DFT results

When TlSO3F in Pnma is calculated with DFT-r2SCAN, the volume is 16.2 A^3/atom. When Sn5Sb4As in I4/mmm is calculated with r²SCAN+rVV10, the volume-specific absorption cross-section σ_abs/V of a small sphere in H₂O (400–700 nm) is 5.8 μm²/μm³ and the volume-specific absorption cross-section σ_abs/V of a small sphere in H₂O (700–1350 nm) is 1.9 μm²/μm³. We ran DFT-r2SCAN on In3Ga9Al2 in Immm and found that its volume-specific absorption cross-section σ_abs/V of a small sphere in H₂O (400–700 nm) is 3.5 μm²/μm³ and its volume-specific absorption cross-section σ_abs/V of a small sphere in H₂O (700–1350 nm) is 1.1 μm²/μm³. We ran r²SCAN+rVV10 on Y2Te in C2/m (remark: metallic, and in good metals electrons carry most of the heat) and found that its bulk-to-shear modulus ratio is 1.81, its P-wave velocity V_P is 4.16 km/s, its shear sound velocity is 2.34 km/s, its Debye velocity is 2.61 km/s, its Debye temperature (Θ_D) is 252 K and its κ_min is 0.52 W/m-K. We ran DFT-r2SCAN on DyNiBi in F-43m and found that its formation energy from the elements is -0.78 eV/atom. We ran DFT-r2SCAN on NbV2Sn in P4/mmm and found that its modulus of the V atomic spin moment with SO coupling is 1.50 Bohr magnetons. When Fe2NiRh5 in I4/mmm is calculated with DFT-r2SCAN (remark: metallic, and in good metals electrons carry most of the heat), the bulk-to-shear modulus ratio is 2.12, the P-wave velocity V_P is 5.87 km/s, the shear sound velocity is 3.16 km/s, the Debye velocity is 3.53 km/s, the Debye temperature (Θ_D) is 445 K and the κ_min is 1.2 W/m-K. We ran DFT-r2SCAN on V4Ge2C in Pbam and found that its interband ε_2 averaged over 800–2500 nm is 36. When C14H16N2O5S in P-1 is calculated with r²SCAN+rVV10, the mean Bader charge on carbon atoms is 0.45 e, the mean Bader charge on hydrogen atoms is 0.14 e, the mean Bader charge on oxygen atoms is -1.21 e, the mean Bader charge on nitrogen atoms is -1.32 e and the mean Bader charge on sulfur atoms is 0.15 e. We ran DFT-r2SCAN on Mg4Pd2In3 in C2/m and found that its width of the hyperbolic region is 0.00 eV and its interband ε_2 averaged over 800–2500 nm is 45. We ran DFT-r2SCAN on Ca2NiIr3Ga4 in P-4m2 and found that its plasma energy ħω_p is 4.02 eV, its rms electron group velocity at E_F is 5.67 ×10⁵ m/s, its figure of merit ρ_0λ is 17.6 ×10⁻¹⁶ Ω m², its ω_p,min is 3.33 eV, its highest plasma frequency ω_p in any direction is 4.32 eV and its resistivity–mean free path product along the best axis is 15.2 ×10⁻¹⁶ Ω m². When Sc3Ag2Zn9 in Immm is calculated with DFT-r2SCAN, the free-carrier plasma energy without interband screening is 4.07 eV, the lowest unscreened intraband plasma energy over electric-field directions is 3.30 eV, the lowest volume plasmon energy E_p is 12.81 eV, the plasmonic quality factor −ε_1/ε_2 at 633 nm is 0.58, the percentage of solar radiation absorbed by an opaque slab is 36 % and the VLT (10 nm film) is 30 %.